{"formula": "Mn2FeAl3", "sg": "P4/mmm, no. 123", "case": "Ga substitutional on Al (13-fold site), 1-in-12 replacement", "xc": "HISS", "density of states within about 0.4 eV of the Fermi energy [states/eV per atom]": 0.277, "spin polarization around the Fermi energy [%]": -45.05, "total spin magnetic moment of the cell [μB]": 32.48, "largest single-site spin moment (m_max) [μB]": 3.908}
{"formula": "Sc4CuSeS2", "sg": "P2/m, no. 10", "xc": "r2SCAN", "density of states within about 0.4 eV of the Fermi energy [states/eV per atom]": 0.531}
{"formula": "V5PtC2", "sg": "Immm, no. 71", "xc": "LDA", "density of states within about 0.4 eV of the Fermi energy [states/eV per atom]": 0.905}
{"formula": "MnHg3Se4", "sg": "P-43m, no. 215", "case": "Au substitutional on Mn, 1-in-4 replacement", "xc": "MVS", "density of states within about 0.4 eV of the Fermi energy [states/eV per atom]": 0.213, "spin polarization around the Fermi energy [%]": 43.06, "total spin magnetic moment of the cell [μB]": 14.01, "largest single-site spin moment (m_max) [μB]": 4.380}
{"formula": "ZrTi2N4", "sg": "Cmcm, no. 63", "case": "Sb substitutional on Ti, 1-in-12 replacement", "xc": "HSE06", "density of states within about 0.4 eV of the Fermi energy [states/eV per atom]": 0.050}
{"formula": "MgCu2Zn6", "sg": "C2/m, no. 12", "xc": "r2SCAN", "density of states within about 0.4 eV of the Fermi energy [states/eV per atom]": 0.252}
{"formula": "LaHfAu2Ga2", "sg": "Amm2, no. 38", "case": "neutral Hf-on-Ga antisite, cell size N_atoms = 24", "xc": "r2SCAN", "density of states within about 0.4 eV of the Fermi energy [states/eV per atom]": 0.568}
{"formula": "PdNi2B", "sg": "Cmcm, no. 63", "case": "Cl substitutional on B, 1-in-6 replacement", "xc": "BEEF-vdW", "density of states within about 0.4 eV of the Fermi energy [states/eV per atom]": 0.874}
{"formula": "1T-NbTe2", "xc": "r2SCAN+SOC", "density of states within about 0.4 eV of the Fermi energy [states/eV per atom]": 0.589}
{"formula": "Ti2WMoS8", "sg": "Imm2, no. 44", "case": "neutral S vacancy (site 1 of 4), cell size N_atoms = 24", "xc": "optB88-vdW", "remark": "doubtful: the average over energy may be far from the value at the Fermi level itself, and can even change the other way", "density of states within about 0.4 eV of the Fermi energy [states/eV per atom]": 0.371}
{"formula": "Ba5V5O14", "sg": "P-3m1", "xc": "r2SCAN+rVV10", "density of states within about 0.4 eV of the Fermi energy [states/eV per atom]": 0.263, "spin polarization around the Fermi energy [%]": 96.39, "largest single-site spin moment (m_max) [μB]": 1.749}
{"formula": "A15 Nb3In", "case": "vanadium substitutional on In, V doping level: 12.5%", "xc": "MS-B86bl", "density of states within about 0.4 eV of the Fermi energy [states/eV per atom]": 1.169}
{"formula": "CaMg11Pd", "sg": "P-1, no. 2", "case": "neutral Pd-on-Mg antisite (next to 2 Ca, 9 Mg and 1 Pd), cell size N_atoms = 26", "xc": "AM05", "density of states within about 0.4 eV of the Fermi energy [states/eV per atom]": 0.488}
{"formula": "In3AlN3As", "sg": "Pm, no. 6", "case": "C substitutional on As, 1-in-4 replacement", "xc": "r2SCAN", "remark": "doubtful: the cells may differ in a second way, such as a distortion that only some of them made, so their differences needn't come from the stated change", "density of states within about 0.4 eV of the Fermi energy [states/eV per atom]": 0.070}
{"formula": "FeCo3Ni8", "sg": "P-31m", "case": "Cu substituting for Ni (next to 3 Fe and 9 Ni), 1 in 24", "xc": "PBEsol", "density of states within about 0.4 eV of the Fermi energy [states/eV per atom]": 1.086, "spin polarization around the Fermi energy [%]": -62.51, "total spin magnetic moment of the cell [μB]": 37.42, "largest single-site spin moment (m_max) [μB]": 2.739}
{"formula": "Sc3Ti2TaN6", "sg": "C2/m, no. 12", "case": "vanadium substitutional on Ti, 1-in-6 replacement", "xc": "r2SCAN", "density of states within about 0.4 eV of the Fermi energy [states/eV per atom]": 0.307, "spin polarization around the Fermi energy [%]": 2.26, "total spin magnetic moment of the cell [μB]": 1.839}
{"formula": "La2NiAl4Ge2", "sg": "I4/mmm, no. 139", "xc": "PBEsol", "remark": "doubtful: it relaxed to a cell whose proportions differ from the given one's by over 8%", "density of states within about 0.4 eV of the Fermi energy [states/eV per atom]": 0.450}
{"formula": "Ir3S8", "sg": "R-3, no. 148", "case": "N substitutional on S (3-fold site), 1-in-24 replacement", "xc": "LDA", "density of states within about 0.4 eV of the Fermi energy [states/eV per atom]": 0.262}
{"formula": "Pd6Al5", "sg": "C2/m, no. 12", "case": "Cu substitutional on Pd (13-fold site), 1-in-18 replacement", "xc": "PBEsol", "density of states within about 0.4 eV of the Fermi energy [states/eV per atom]": 0.370}
{"formula": "BaPdAgSn2", "sg": "Cmme, no. 67", "case": "Co substitutional on Pd, 1-in-6 replacement", "xc": "LDA", "density of states within about 0.4 eV of the Fermi energy [states/eV per atom]": 0.541}
{"formula": "GaAl2N2P", "sg": "P3m1, no. 156", "case": "neutral N vacancy (next to 1 Al and 3 Ga), cell size N_atoms = 24", "xc": "r2SCAN+SOC", "density of states within about 0.4 eV of the Fermi energy [states/eV per atom]": 0.153}
{"formula": "CrB-type ScSi", "sg": "Cmcm", "xc": "TPSS", "density of states within about 0.4 eV of the Fermi energy [states/eV per atom]": 0.527}
{"formula": "Sb3Se4", "sg": "R-3m, no. 166", "case": "neutral Sb vacancy (site 1 of 2), cell size N_atoms = 49", "xc": "rVV10", "density of states within about 0.4 eV of the Fermi energy [states/eV per atom]": 0.336}
{"formula": "Ti3NbMo5", "sg": "Imm2, no. 44", "xc": "PBEsol", "density of states within about 0.4 eV of the Fermi energy [states/eV per atom]": 1.039, "ΔH_mix relative to Nb4Mo5 (I4/mmm) and Ti4Mo5 (I4/mmm) [meV atom⁻¹]": 1.471}
{"formula": "ZrPt3Se5Te3", "sg": "P3m1, no. 156", "case": "Br substitutional on Se (site 5 of 5), 1-in-15 replacement", "xc": "HISS", "density of states within about 0.4 eV of the Fermi energy [states/eV per atom]": 0.273}
{"formula": "NbSi", "sg": "P213", "case": "V substituting for Nb, 1 in 16", "xc": "PBEsol", "density of states within about 0.4 eV of the Fermi energy [states/eV per atom]": 0.518}
{"formula": "HfTaS2Se2", "case": "ultrathin sheet", "xc": "WC", "density of states within about 0.4 eV of the Fermi energy [states/eV per atom]": 0.375}
{"formula": "Ti2Ni3CuAl2", "sg": "P3m1", "case": "Ag substituting for Ni (next to 3 Al, 1 Cu, 3 Ni and 4 Ti), 1 in 12", "xc": "HSE06", "density of states within about 0.4 eV of the Fermi energy [states/eV per atom]": 0.364}
{"formula": "TaW3MoN5", "sg": "P3m1, no. 156", "case": "neutral O at an interstitial site, cell size N_atoms = 40", "xc": "PBEsol+U", "density of states within about 0.4 eV of the Fermi energy [states/eV per atom]": 0.436}
{"formula": "V6MnIn", "sg": "Pm-3, no. 200", "case": "neutral In-on-Mn antisite, cell size N_atoms = 32", "xc": "r2SCAN", "density of states within about 0.4 eV of the Fermi energy [states/eV per atom]": 0.986}
{"formula": "Sr2YRh4Sb3", "sg": "P-4m2", "case": "neutral Sb vacancy (5-fold site), 30-atom cell", "xc": "PBEsol", "density of states within about 0.4 eV of the Fermi energy [states/eV per atom]": 0.634}
{"formula": "VMoMn4", "sg": "F-43m, no. 216", "xc": "MGGAC", "density of states within about 0.4 eV of the Fermi energy [states/eV per atom]": 1.289}